[GGA-PBEsol] BaSr3Zr2Sn2O12 (I4mm): ρ = 6.051 g/cm^3, mean nearest-neighbour distance = 2.204 Å, unit cell dimension a = 5.828 Å, cell length c = 16.35 Å, average distance from Ba to its 12 nearest neighbors = 2.929 Å, average distance from Sr to its 12 nearest neighbors = 2.900 Å
[GGA-PBEsol] Cu2Ga2SeS3 (#139): ρ = 5.688 g/cm^3, mean nearest-neighbour distance = 2.464 Å, unit cell dimension a = 5.097 Å, cell length c = 9.926 Å, average distance from Se to its 6 nearest neighbors = 2.549 Å, average distance from S to its 6 nearest neighbors = 2.519 Å
[LDA] Zn4SeS3 (#215): ρ = 4.675 g/cm^3, mean nearest-neighbour distance = 2.317 Å, unit cell dimension a = 5.373 Å, average distance from S to its 4 nearest neighbors = 2.307 Å, average distance from Se to its 4 nearest neighbors = 2.388 Å
[GGA-PBE] Co3FeNi2P4 (Pm): ρ = 6.730 g/cm^3, mean nearest-neighbour distance = 2.180 Å, unit cell dimension a = 5.864 Å, cell parameter along the b axis = 3.124 Å, cell length c = 6.383 Å, conventional-cell β = 90.01 °
[r²SCAN] Ge5Sn2C5 (#6): ρ = 5.782 g/cm^3, mean nearest-neighbour distance = 1.956 Å, unit cell dimension a = 7.325 Å, cell parameter along the b axis = 3.305 Å, cell length c = 7.972 Å, conventional-cell β = 100.6 °
[GGA-PBEsol] TaMo3 (#225): ρ = 12.30 g/cm^3, mean nearest-neighbour distance = 2.739 Å, unit cell dimension a = 6.326 Å, average distance from Mo to its 8 nearest neighbors = 2.739 Å, average distance from Ta to its 8 nearest neighbors = 2.739 Å
[GGA-PBEsol] AsSbSeTe2 (Imm2): ρ = 6.615 g/cm^3, mean nearest-neighbour distance = 2.860 Å, unit cell dimension a = 3.968 Å, cell parameter along the b axis = 5.968 Å, cell length c = 22.51 Å, average distance from As to its 6 nearest neighbors = 2.905 Å
[GGA-PBEsol] MgZn3Sn2Si2O12 (#146): ρ = 5.759 g/cm^3, mean nearest-neighbour distance = 1.878 Å, unit cell dimension a = 5.074 Å, cell length c = 27.39 Å, average distance from Zn to its 3 nearest neighbors = 1.996 Å, average distance from Mg to its 3 nearest neighbors = 2.057 Å
[GGA-PBEsol] barium germanate (#194): ρ = 6.123 g/cm^3, unit cell dimension a = 5.723 Å, cell length c = 4.932 Å, average distance from Ge to its 6 nearest neighbors = 1.925 Å [experimental value: BaGeO3 (hexagonal): density 4.73 g/cm³]
[GGA-PBE] Sb2AsNF (#12): ρ = 5.339 g/cm^3, mean nearest-neighbour distance = 2.149 Å, unit cell dimension a = 11.16 Å, cell parameter along the b axis = 3.699 Å, cell length c = 11.71 Å, conventional-cell β = 115.3 °
[GGA-PBE] In2Ga3AlAs3P3 (#1): ρ = 4.523 g/cm^3, mean nearest-neighbour distance = 2.448 Å, unit cell dimension a = 5.770 Å, cell parameter along the b axis = 5.785 Å, cell length c = 9.090 Å, average distance from As to its 4 nearest neighbors = 2.539 Å
[r²SCAN] Y2Lu2SO5 (#5): ρ = 6.725 g/cm^3, mean nearest-neighbour distance = 2.230 Å, unit cell dimension a = 10.08 Å, cell parameter along the b axis = 5.983 Å, cell length c = 6.583 Å, conventional-cell β = 127.2 °
[GGA-PBEsol] PtCdInZn (#99): ρ = 11.47 g/cm^3, mean nearest-neighbour distance = 2.783 Å, average distance from Cd to its 10 nearest neighbors = 2.857 Å, average distance from In to its 10 nearest neighbors = 2.865 Å
[GGA-PBEsol] MgZn3F8 (#71): ρ = 4.492 g/cm^3, mean nearest-neighbour distance = 2.007 Å, unit cell dimension a = 6.238 Å, cell parameter along the b axis = 6.637 Å, cell length c = 6.650 Å, average distance from Mg to its 6 nearest neighbors = 1.999 Å
[GGA-PBE] Cd2TeS (P-4m2): ρ = 5.167 g/cm^3, mean nearest-neighbour distance = 2.669 Å, average distance from Te to its 4 nearest neighbors = 2.825 Å, average distance from S to its 4 nearest neighbors = 2.617 Å
[GGA-PBE] Sn4AsP3 (#221): ρ = 5.915 g/cm^3, mean nearest-neighbour distance = 2.825 Å, unit cell dimension a = 5.651 Å, average distance from P to its 6 nearest neighbors = 2.825 Å, average distance from As to its 6 nearest neighbors = 2.825 Å